Relaxed structures from a DFT study of a regular Ga-O bond near the interface of Al2SiO5 on GaN(0001)

They can include metastable forms and reference structures, such as a clean host or a free molecule. Learned potentials proposed many of the starting structures, and made any amorphous part.

A reaction's end (Al30Ga75H6N75O76Si15), relaxed in r2SCAN:
277
Lattice="11.4785 0 0 -0.4415 11.47 0 0.5053 -0.5656 23.5528" pbc="T T T"
N 3.575 0.913 0.02
N 7.226 8.598 0.038
N 0.99 10.128 0.035
N 0.456 1.659 0.062
N 2.682 3.955 0.073
N 8.058 5.548 0.078
N 10.275 7.841 0.059
N 9.373 10.864 0.075
Ga 8.447 0.712 0.504
Ga 5.37 1.482 0.491
Ga 7.551 3.728 0.548
Ga 3.63 7.526 0.53
Ga 10.671 3.003 0.64
Ga 4.49 4.508 0.574
Ga 1.402 5.285 0.619
Ga 9.867 5.995 0.594
Ga 6.682 6.821 0.62
Ga 5.837 9.824 0.556
Ga 2.812 10.544 0.583
Ga 2.234 2.185 0.681
Ga 0.578 8.323 0.65
Ga 8.926 9.072 0.714
Ga -0.338 11.37 0.71
N 8.455 0.677 2.479
N 5.378 1.438 2.468
N 7.577 3.737 2.511
N 4.49 4.496 2.542
N 3.601 7.555 2.525
N 5.831 9.871 2.519
N 2.745 10.611 2.546
N 2.279 2.187 2.605
N 10.674 2.975 2.586
N 1.412 5.291 2.571
N 9.813 6.035 2.554
N 6.704 6.808 2.574
N 0.55 8.327 2.582
N 8.932 9.091 2.629
N -0.356 11.371 2.625
Ga 5.809 3.223 3.146
Ga 6.693 0.178 3.155
Ga 3.627 0.918 3.187
Ga 0.513 1.695 3.235
Ga 8.893 2.462 3.159
Ga 2.733 3.993 3.184
Ga 11.127 4.764 3.201
Ga 8.032 5.527 3.162
Ga 4.929 6.284 3.165
Ga 1.871 7.056 3.225
Ga 10.261 7.81 3.22
Ga 7.142 8.589 3.197
Ga 4.064 9.333 3.17
Ga 0.992 10.108 3.228
Ga 9.34 10.887 3.21
N 6.689 0.174 5.111
N 3.609 0.928 5.146
N 8.898 2.459 5.114
N 5.801 3.227 5.1
N 2.721 3.988 5.141
N 11.126 4.76 5.146
N 8.031 5.533 5.115
N 4.928 6.29 5.125
N 7.141 8.594 5.149
N 4.051 9.347 5.134
N 9.353 10.88 5.15
N 0.521 1.692 5.18
N 1.852 7.062 5.172
N 10.255 7.828 5.167
N 0.973 10.118 5.176
Ga 8.457 0.669 5.749
Ga 7.564 3.747 5.718
Ga 11.556 -0.093 5.814
Ga 5.37 1.453 5.763
Ga 2.292 2.21 5.797
Ga 10.668 2.976 5.759
Ga 4.486 4.51 5.76
Ga 1.414 5.271 5.782
Ga 9.799 6.038 5.759
Ga 6.691 6.8 5.755
Ga 3.625 7.567 5.792
Ga 0.54 8.341 5.822
Ga 8.91 9.095 5.786
Ga 5.808 9.861 5.779
Ga 2.738 10.617 5.812
N 8.459 0.647 7.684
N 5.357 1.463 7.712
N 10.661 2.976 7.707
N 7.548 3.758 7.655
N 4.47 4.517 7.715
N 1.416 5.279 7.731
N 9.81 6.044 7.702
N 6.686 6.799 7.707
N 3.624 7.567 7.74
N 8.915 9.092 7.742
N 5.798 9.859 7.733
N 11.545 -0.093 7.78
N 2.282 2.212 7.768
N 0.55 8.364 7.778
N 2.727 10.621 7.779
Ga 8.856 2.456 8.238
Ga 6.685 0.187 8.323
Ga 5.792 3.254 8.337
Ga 11.129 4.763 8.324
Ga 8.034 5.533 8.288
Ga 3.614 0.93 8.402
Ga 0.499 1.702 8.365
Ga 2.725 4.009 8.391
Ga 4.928 6.284 8.387
Ga 1.869 7.061 8.386
Ga 10.257 7.824 8.36
Ga 7.137 8.58 8.351
Ga 4.045 9.333 8.426
Ga 9.329 10.87 8.41
Ga 0.97 10.149 8.469
N 8.79 2.445 10.13
N 6.663 0.206 10.249
N 8.07 5.542 10.22
N 0.466 1.721 10.335
N 5.773 3.275 10.287
N 11.146 4.745 10.277
N 4.931 6.266 10.348
N 1.879 7.061 10.323
N 10.297 7.813 10.302
N 7.134 8.568 10.291
N 3.604 0.935 10.373
N 2.71 4.016 10.373
N 4.042 9.312 10.387
N 9.298 10.87 10.402
N 0.96 10.201 10.488
Ga 10.535 2.978 10.774
Ga 7.567 3.783 10.807
Ga 9.829 6.031 10.849
Ga 8.395 0.713 10.91
Ga 5.38 1.474 10.909
Ga 2.248 2.218 10.898
Ga 6.716 6.774 10.88
Ga 0.571 8.346 10.939
Ga 5.826 9.874 10.893
Ga 4.478 4.519 11.03
Ga 1.397 5.309 10.958
Ga 8.898 9.025 11.001
Ga 11.47 -0.021 11.056
Ga 3.632 7.531 11.094
Ga 2.798 10.617 11.129
H 9.854 2.9 12.178
H 9.033 8.674 12.483
O 6.067 10.298 12.604
O 7.587 3.839 12.67
O 9.858 5.672 12.705
O 6.888 6.418 12.666
O 1.029 8.295 12.733
O 8.341 1.077 12.794
O 5.483 1.827 12.773
O 2.284 2.057 12.775
O 11.129 0.469 12.928
O 4.18 4.187 12.913
O 1.218 5.569 12.876
O 3.652 7.131 12.887
O 3.333 10.591 12.901
H 10.57 3.054 13.017
Al 7.134 2.271 13.386
Al 8.24 5.427 13.488
Al 3.927 2.267 13.592
O 11.36 3.284 13.638
Al 0.764 1.716 13.697
Al 11.217 5.039 13.651
Al 2.266 6.702 13.804
Al 9.527 0.234 13.87
O 8.213 10.117 14.02
Si 6.52 10.08 14.095
Si 0.639 8.896 14.176
Al 6.418 7.064 14.272
Si 4.333 4.787 14.449
Si 2.925 10.875 14.423
O 10.584 8.856 14.505
O 1.384 10.291 14.474
O 8.194 7.054 14.589
O 3.589 0.971 14.748
O 6.014 8.663 14.661
O 5.611 5.629 14.839
O 8.848 4.509 14.865
Al 8.909 8.643 14.852
O 6.533 -0.269 15.144
O 7.167 2.438 15.059
O 4.182 3.273 15.122
O 2.99 5.513 15.101
O 1.317 7.64 15.071
O 0.998 1.536 15.323
O 9.755 0.854 15.43
O 11.169 5.496 15.384
O 3.603 10.3 15.863
Si 9.735 4.862 16.106
Al 0.266 6.889 16.407
O 8.69 9.251 16.421
Si 6.764 2.45 16.565
Al 3.802 2.294 16.658
Al 5.255 11.06 16.651
Al 1.179 0.9 16.824
O 5.432 1.485 16.835
O 10.115 3.457 16.908
Al 9.557 1.379 17.009
O 1.656 3.591 17.024
Al 2.773 5.005 16.984
O 0.853 10.635 16.985
O 9.525 6.139 17.06
O 6.632 3.892 17.225
O 2.827 1.013 17.436
O 1.52 6.232 17.434
O 11.201 8.204 17.389
Al 2.727 10.641 17.44
O 7.855 1.632 17.529
O 4.015 3.818 17.688
O 3.914 6.581 17.707
O 6.572 10.11 17.739
Al 11.657 3.336 17.818
O 6.695 6.796 17.77
Si 8.188 9.699 17.828
O 11.31 1.442 17.978
Si 0.444 9.446 18.028
O 9.4 -0.277 18.221
O 2.075 9.06 18.245
O 4.286 10.792 18.223
Al 8.385 6.735 18.311
Al 2.474 7.333 18.486
Al 5.547 4.046 18.579
Si 5.315 6.875 18.555
O 8.44 8.463 18.85
Al 5.497 10.039 19.223
Al 10.733 0.137 19.302
O 11.275 4.148 19.312
O 4.945 8.288 19.3
O 11.241 10.19 19.252
Al 7.541 1.71 19.385
O 8.746 5.324 19.392
O 9.142 2.558 19.51
O 6.187 2.782 19.628
O 5.363 5.541 19.558
Si 9.688 4.114 19.763
O 7.13 0.043 19.941
O 2.06 6.96 20.071
O 10.654 0.886 20.94
O 5.376 10.009 21.081
O 1.736 -0.372 21.303
O 1.395 2.553 21.289
O 2.319 4.711 21.291
O 9.39 7.309 21.294
O 6.363 7.467 21.326
O 7.626 1.917 21.358
O 4.588 2.581 21.406
O 10.053 3.812 21.377
O 0.239 8.639 21.448
O 2.936 9.06 21.352
O 8.058 9.852 21.359
Si 6.216 2.901 21.517
Al 0.432 4.222 21.522
O 6.684 4.44 21.5
Al 5.667 5.848 21.507
O 0.269 6.015 21.472
Si 2.419 6.334 21.503
O 4.051 6.667 21.501
Al 4.606 8.427 21.512
Si 6.771 10.801 21.483
Al 9.4 2.124 21.564
Al 7.928 8.131 21.694
Al 0.816 0.984 21.767
Al 3.03 3.187 21.78
Si 1.521 9.589 21.812
Si 10.873 7.312 21.856
H 4.029 0.35 22.552
H 8.525 4.988 22.611
H 9.875 10.224 22.609
N 7.171 -0.353 23.257
N 9.444 1.92 23.449
N 6.294 2.678 23.419
N 2.308 6.511 23.365
N 11.684 4.16 23.496
N 5.466 5.705 23.522
N 4.623 8.726 23.483

A reaction's end (Al30Ga75H6N75O76Si15), relaxed in r2SCAN:
277
Lattice="11.4785 0 0 -0.4415 11.47 0 0.5053 -0.5656 23.5528" pbc="T T T"
N 3.573 0.909 0.02
N 7.219 8.592 0.032
N 0.987 10.125 0.032
N 0.453 1.652 0.062
N 2.676 3.95 0.081
N 8.054 5.543 0.073
N 10.271 7.836 0.061
N 9.37 10.859 0.071
Ga 8.443 0.708 0.503
Ga 5.369 1.476 0.495
Ga 7.547 3.725 0.545
Ga 3.627 7.522 0.527
Ga 10.666 2.996 0.639
Ga 4.486 4.503 0.58
Ga 1.397 5.28 0.623
Ga 9.863 5.99 0.596
Ga 6.679 6.816 0.618
Ga 0.574 8.321 0.649
Ga 5.832 9.82 0.551
Ga 2.811 10.54 0.578
Ga 2.231 2.178 0.684
Ga 8.92 9.069 0.71
Ga -0.343 11.364 0.711
N 8.457 0.681 2.477
N 5.383 1.44 2.471
N 7.58 3.739 2.507
N 4.495 4.497 2.545
N 3.605 7.559 2.521
N 5.833 9.877 2.515
N 2.748 10.614 2.541
N 2.281 2.187 2.605
N 10.675 2.976 2.582
N 1.415 5.293 2.571
N 9.813 6.037 2.554
N 6.706 6.81 2.571
N 0.552 8.332 2.578
N 8.932 9.097 2.624
N -0.356 11.373 2.625
Ga 6.7 0.182 3.16
Ga 3.632 0.92 3.187
Ga 0.516 1.697 3.235
Ga 8.895 2.465 3.158
Ga 5.816 3.226 3.151
Ga 2.736 3.994 3.182
Ga 11.129 4.766 3.198
Ga 8.032 5.527 3.163
Ga 4.931 6.287 3.163
Ga 1.874 7.062 3.219
Ga 10.263 7.816 3.213
Ga 7.142 8.593 3.193
Ga 4.068 9.338 3.167
Ga 0.996 10.114 3.225
Ga 9.34 10.893 3.212
N 6.705 0.187 5.118
N 3.621 0.937 5.144
N 8.908 2.47 5.111
N 5.816 3.237 5.106
N 2.733 3.996 5.135
N 11.133 4.769 5.14
N 8.035 5.537 5.116
N 4.933 6.3 5.121
N 7.146 8.605 5.143
N 4.061 9.36 5.13
N 0.53 1.702 5.178
N 1.861 7.074 5.162
N 10.261 7.843 5.158
N 0.983 10.132 5.171
N 9.358 10.898 5.153
Ga 7.582 3.75 5.734
Ga 9.805 6.05 5.746
Ga 6.698 6.811 5.748
Ga 11.565 -0.081 5.813
Ga 8.47 0.693 5.769
Ga 5.382 1.463 5.764
Ga 2.303 2.22 5.794
Ga 10.675 2.985 5.757
Ga 4.496 4.518 5.757
Ga 1.426 5.282 5.768
Ga 3.633 7.58 5.786
Ga 0.549 8.354 5.81
Ga 8.915 9.111 5.777
Ga 5.817 9.874 5.779
Ga 2.748 10.628 5.811
N 8.482 0.691 7.712
N 5.375 1.479 7.712
N 10.681 2.992 7.699
N 7.58 3.759 7.679
N 4.486 4.529 7.71
N 1.434 5.297 7.708
N 9.818 6.066 7.682
N 6.696 6.82 7.696
N 3.635 7.589 7.734
N 8.922 9.118 7.729
N 5.812 9.883 7.735
N 11.56 -0.076 7.778
N 2.3 2.227 7.761
N 0.565 8.383 7.762
N 2.743 10.638 7.778
Ga 6.706 0.21 8.329
Ga 8.908 2.488 8.311
Ga 5.811 3.27 8.338
Ga 11.144 4.784 8.296
Ga 8.044 5.553 8.274
Ga 10.268 7.85 8.332
Ga 7.15 8.6 8.343
Ga 3.632 0.949 8.398
Ga 0.516 1.724 8.363
Ga 2.734 4.028 8.384
Ga 4.937 6.301 8.372
Ga 1.877 7.074 8.373
Ga 4.059 9.35 8.429
Ga 9.344 10.89 8.408
Ga 0.985 10.165 8.461
N 8.894 2.502 10.242
N 11.158 4.79 10.217
N 8.071 5.573 10.199
N 6.7 0.24 10.256
N 0.498 1.741 10.32
N 5.801 3.296 10.287
N 4.938 6.286 10.327
N 1.882 7.078 10.306
N 10.308 7.854 10.264
N 7.149 8.596 10.284
N 3.637 0.957 10.367
N 2.715 4.04 10.365
N 4.06 9.331 10.397
N 9.315 10.893 10.396
N 0.98 10.219 10.485
Ga 7.59 3.82 10.813
Ga 9.845 6.069 10.789
Ga 8.433 0.745 10.928
Ga 5.409 1.497 10.914
Ga 2.273 2.233 10.883
Ga 10.638 3.048 10.88
Ga 6.719 6.802 10.853
Ga 0.577 8.363 10.918
Ga 5.848 9.902 10.894
Ga 11.489 0.004 11.029
Ga 4.485 4.54 11.01
Ga 1.378 5.33 10.957
Ga 8.918 9.047 10.987
Ga 3.63 7.534 11.077
Ga 2.816 10.644 11.124
H 10.558 3.189 12.428
H 9.072 8.693 12.467
O 9.822 5.764 12.62
O 6.85 6.436 12.64
O 6.085 10.328 12.607
O 7.591 3.872 12.673
O 1.013 8.271 12.719
O 8.368 1.109 12.81
O 5.515 1.844 12.783
O 2.285 2.048 12.763
O 3.585 7.046 12.849
O 11.113 0.494 12.893
O 4.176 4.182 12.884
O 1.068 5.524 12.85
O 3.353 10.688 12.9
Al 7.164 2.304 13.401
Al 8.244 5.476 13.423
Al 3.939 2.283 13.561
Al 0.747 1.712 13.675
Al 11.021 4.924 13.657
Al 2.168 6.638 13.736
Al 9.539 0.228 13.856
O 8.235 10.1 14.014
Si 6.542 10.082 14.093
O 0.229 3.36 14.211
Si 0.661 8.892 14.162
Al 6.397 7.069 14.251
Si 4.309 4.799 14.415
Si 2.929 10.91 14.427
O 10.613 8.841 14.538
O 1.417 10.274 14.451
O 8.175 7.036 14.558
O 6.005 8.669 14.641
O 9.122 4.513 14.658
O 3.631 1.012 14.784
O 5.572 5.652 14.826
Al 8.929 8.613 14.846
O 7.227 2.491 15.079
O 4.207 3.284 15.091
H 0.634 3.414 15.106
O 2.93 5.462 15.058
O 1.39 7.664 15.051
O 6.575 -0.278 15.165
O 1.04 1.246 15.242
O 9.754 0.811 15.433
O 11.152 5.621 15.396
O 3.608 10.314 15.857
Si 9.74 4.921 16.074
Al 0.377 6.927 16.358
O 8.665 9.213 16.416
Al 3.819 2.185 16.54
Si 6.771 2.439 16.573
Al 5.257 11.026 16.65
Al 1.154 0.853 16.824
O 5.452 1.447 16.813
O 1.504 3.543 16.848
O 10.081 3.546 16.899
Al 2.706 4.914 16.908
Al 9.498 1.159 17.04
O 9.287 6.129 16.985
O 0.842 10.586 17.014
O 6.561 3.866 17.24
O 2.81 0.986 17.417
O 1.526 6.172 17.431
O 11.203 8.141 17.397
Al 2.714 10.609 17.439
O 7.847 1.609 17.547
O 3.909 3.73 17.643
O 3.906 6.555 17.686
O 6.553 10.06 17.75
Al 11.574 3.312 17.794
O 6.644 6.785 17.803
Si 8.158 9.622 17.831
O 11.254 1.4 17.953
Si 0.439 9.389 18.044
O 9.388 -0.346 18.221
O 2.073 9.008 18.241
O 4.275 10.767 18.221
Al 8.32 6.687 18.33
Al 2.479 7.278 18.485
Al 5.438 3.99 18.569
Si 5.266 6.84 18.575
O 8.42 8.415 18.867
Al 5.472 10.005 19.228
Al 10.721 0.082 19.323
O 11.278 4.107 19.314
O 4.896 8.257 19.33
O 11.216 10.13 19.26
Al 7.512 1.71 19.403
O 8.757 5.313 19.413
O 9.123 2.543 19.53
O 6.139 2.757 19.625
O 5.289 5.488 19.559
Si 9.689 4.094 19.767
O 7.128 0.03 19.937
O 2.053 6.938 20.072
O 10.642 0.862 20.939
O 5.375 9.992 21.078
O 1.716 -0.385 21.291
O 1.385 2.54 21.294
O 2.311 4.696 21.298
O 9.386 7.296 21.3
O 6.361 7.438 21.311
O 2.928 9.055 21.346
O 7.604 1.909 21.359
O 4.57 2.558 21.421
O 10.055 3.796 21.381
O 8.053 9.836 21.351
Si 6.195 2.888 21.525
Al 0.426 4.208 21.531
O 6.668 4.424 21.493
Al 5.65 5.828 21.511
O 0.263 6.001 21.475
Si 2.407 6.319 21.509
O 4.039 6.654 21.512
Al 4.594 8.41 21.498
O 0.237 8.623 21.45
Si 6.768 10.788 21.477
Al 9.385 2.114 21.557
Al 7.92 8.113 21.688
Al 0.806 0.972 21.77
Al 3.016 3.173 21.792
Si 1.514 9.58 21.811
Si 10.868 7.3 21.859
H 4.032 0.352 22.552
H 8.525 4.986 22.606
H 9.872 10.219 22.605
N 7.168 -0.36 23.251
N 9.438 1.913 23.442
N 6.287 2.673 23.422
N 2.3 6.505 23.367
N 11.68 4.154 23.5
N 5.462 5.697 23.523
N 4.619 8.72 23.474
